Calculated properties

Q: What does transition-state theory on r2SCAN+rVV10 give for the reaction O-[C3H9Si]* + ZrCl4 → O-ZrCl3* + [C3H9Si]Cl at a full inhibitor layer of (dimethylamino)trimethylsilane (bound by SiMe3(NMe2) + H* → SiC3H9* + C2H7N; 2.5 per nm²), less one molecule per cell, on amorphous HfO2 with 6.7 OH per nm² (1.19 nm² cell, gas at 10 Pa) (remark: not checked against measurements; one patch of a glass that a learned potential made; with estimated vibrations)?
A: The log10 of the prefactor of the reaction from the adsorbed state in s⁻¹ (250 °C) is 13.1 and the log10 of the rate constant of the reaction from the adsorbed state in s⁻¹ (250 °C) is -9.2.

Task: estimate the transition-state theory on r2SCAN+rVV10 result for the reaction MoCl5 → MoCl4* + Cl* at a full inhibitor layer of C6H6 (bound by C6H6 → C6H5* + ½ H2; 2.7 per nm²) on W(110) (clean surface) (1.48 nm² cell, gas at 10 Pa) (remark: not checked against measurements; each molecule is taken to wait as the bound ion; from a constrained structure, not a true saddle; the adsorbed precursor is ionized, so this holds only at about one per cell; the inhibitors move aside, over an unknown barrier; the rate leaves out the wait in a deeper state, so may be far too fast; the top may be a constrained point on the way into the layer; the top may be too high; with estimated vibrations).
Answer: log10 of the prefactor of the reaction from the adsorbed state in s⁻¹ (400 °C) 11.8 and log10 of the rate constant of the reaction from the adsorbed state in s⁻¹ (400 °C) 4.6